Within RPBE, berlinite AlPO$_{4}$ (P = 15 GPa) is found to have a harmonic mean of the directional hole effective masses of 3.572 m_e.
Within DFT (PBE), Ti$_{5}$SiN$_{8}$ (space group F$\bar{4}$3m, no. 216) is found to have a harmonic mean of the directional hole effective masses of 0.621 m_e.
Within PBE+D3(BJ), HfSnS4 (space group P-3m1) (at 1 GPa) is found to have a harmonic mean of the directional hole effective masses of 0.627 m_e.
Measurements on ZnSe (F-43m) find a hole mass of 0.6 m_e (density-of-states). ZnSe (space group R3m, no. 160) was studied in DFT (r2SCAN), where its harmonic mean of the directional hole effective masses equals 0.303 m_e.
Within SCAN, chalcopyrite MgSiP2 (space group I-42d) (+1.6% uniaxial strain along [001], other dimensions held) is found to have a harmonic mean of the directional hole effective masses of 0.367 m_e, an E$_{strained}$ − E$_{unstrained}$ of 1.488 meV/atom and a tension-positive uniaxial stress of 1.472 GPa.
GeTiO$_{4}$ (space group F$\bar{4}$3m, no. 216) (at the lattice parameters of GeSiO$_{4}$) was studied in DFT (r2SCAN) (remark: doubtful), where its harmonic mean of the directional hole effective masses equals 2.312 m_e.
Within DFT (r2SCAN), natrite (Na$_{2}$CO$_{3}$) (+1% (010) biaxial strain) (remark: doubtful) is found to have a harmonic mean of the directional hole effective masses of 2.957 m_e.
Within r2SCAN+rVV10, LaAlO3 (space group Imma) (-3% biaxial strain in the (001) plane) is found to have a harmonic mean of the directional hole effective masses of 0.969 m_e.
Cd$_{4}$P$_{6}$ICl (space group C2, no. 5) was studied in GLLB-SC, where its harmonic mean of the directional hole effective masses equals 0.550 m_e.
AlBNAs (space group P-6m2) was studied in PBE+D3(BJ) (remark: doubtful), where its harmonic mean of the directional hole effective masses equals 0.224 m_e.
A sheet of MoS2 (+3% uniaxial strain along a shortest lattice vector, other dimensions held) was studied in DFT (r2SCAN), where its harmonic mean of the directional hole effective masses equals 1.931 m_e, its E$_{strained}$ − E$_{unstrained}$ equals 10.34 meV/atom and its σ$_{2D}$ (uniaxial, tensile positive) equals 3.781 N/m.
Within DFT (r2SCAN), Sr$_{2}$HfGeO$_{6}$ (space group Fm$\bar{3}$m, no. 225) (at the lattice parameters of Sr$_{2}$HfSnO$_{6}$) (remark: doubtful) is found to have a harmonic mean of the directional hole effective masses of 1.270 m_e.
Within DFT (PBE), K$_{3}$TeF (space group Pm$\bar{3}$m, no. 221) (-1.2% (001) biaxial strain) is found to have a harmonic mean of the directional hole effective masses of 0.664 m_e.
melilite-type Sr$_{2}$MgGe$_{2}$O$_{7}$ (+0.5% strain applied along the [001] axis) was studied in DFT (PBEsol) (remark: doubtful), where its harmonic mean of the directional hole effective masses equals 5.646 m_e.
Within DFT (PBEsol), GaAlN2 (space group P3m1) (+1% biaxial strain in the (0001) plane) is found to have a harmonic mean of the directional hole effective masses of 0.726 m_e, an E$_{strained}$ − E$_{unstrained}$ of 2.870 meV/atom and an average in-plane stress (σ$_{xx}$ + σ$_{yy}$)/2 (tensile > 0) of 4.277 GPa.
Within rev-vdW-DF2, MgPb3O4 (space group I4mm) (+2.25% biaxial strain in the (001) plane, other dimensions held) (remark: doubtful) is found to have a harmonic mean of the directional hole effective masses of 3.836 m_e.
TiPtS$_{2}$Se$_{2}$ (space group Pm, no. 6) was studied in r2SCAN+D3(BJ), where its harmonic mean of the directional hole effective masses equals 0.906 m_e.
Within WC, CdSiO$_{3}$ (space group R32, no. 155) (at the lattice parameters of ZnSiO$_{3}$) is found to have a harmonic mean of the directional hole effective masses of 1.152 m_e.
Lu$_{4}$Ti$_{3}$O$_{12}$ (space group R$\bar{3}$, no. 148) (P = 16 GPa) was studied in DFT (r2SCAN), where its harmonic mean of the directional hole effective masses equals 0.934 m_e.
Within DFT (PBEsol), In$_{3}$GaP$_{4}$ (space group P$\bar{4}$3m, no. 215) is found to have a harmonic mean of the directional hole effective masses of 0.146 m_e.
SnSi$_{7}$C$_{8}$ (space group R3m, no. 160) (+2% (0001) biaxial strain) was studied in DFT (PBE), where its harmonic mean of the directional hole effective masses equals 0.630 m_e, its E$_{strained}$ − E$_{unstrained}$ equals 13.65 meV/atom and its average in-plane stress (σ$_{xx}$ + σ$_{yy}$)/2 (tensile > 0) equals 9.480 GPa.
InGa4AlN6 (space group R3) was studied in r2SCAN+D4, where its harmonic mean of the directional hole effective masses equals 0.485 m_e.
Hf$_{3}$ZrS$_{8}$ (space group C2/m, no. 12) (uniaxial strain ∥ [001]: +3%, transverse dimensions constant) was studied in PBE+D3(BJ), where its harmonic mean of the directional hole effective masses equals 0.700 m_e, its E$_{strained}$ − E$_{unstrained}$ equals 8.111 meV/atom and its tension-positive uniaxial stress equals 4.046 GPa.
Sr$_{3}$Ti$_{2}$SnO$_{9}$ (space group P4/mmm, no. 123) (-2.4% strain applied along the [001] axis) was studied in DFT (PBEsol) (remark: doubtful), where its harmonic mean of the directional hole effective masses equals 1.125 m_e.
Within DFT (r2SCAN), Ga$_{2}$TeSe (space group R3m, no. 160) is found to have a harmonic mean of the directional hole effective masses of 0.216 m_e.
Within DFT (PBE), Sr$_{3}$ZrSn$_{2}$O$_{9}$ (space group Cmmm, no. 65) (remark: doubtful) is found to have a harmonic mean of the directional hole effective masses of 1.173 m_e.
In3GaSe4 (space group P3m1) was studied in PBE+D3(BJ) (remark: doubtful: the gap is so narrow that the bands may be inverted), where its harmonic mean of the directional hole effective masses equals 0.106 m_e.
K$_{6}$PAs (space group P$\bar{6}$m2, no. 187) was studied in PBE+D3(BJ) (remark: doubtful: the gap is so narrow that the bands may be inverted), where its harmonic mean of the directional hole effective masses equals 1.482 m_e.
KSrIn$_{3}$P$_{4}$ (space group P$\bar{4}$3m, no. 215) was studied in DFT (PBEsol) (remark: doubtful), where its harmonic mean of the directional hole effective masses equals 4.029 m_e.
AlB$_{2}$N$_{3}$ (space group C2/m, no. 12) was studied in DFT (LDA) (remark: doubtful), where its harmonic mean of the directional hole effective masses equals 1.027 m_e.
Within optB88-vdW, Mo$_{4}$Se$_{5}$Te$_{3}$ (space group Cm, no. 8) is found to have a harmonic mean of the directional hole effective masses of 1.168 m_e.
Within DFT (LDA), alumotantite (AlTaO$_{4}$) (+1% (001) biaxial strain) is found to have a harmonic mean of the directional hole effective masses of 1.429 m_e.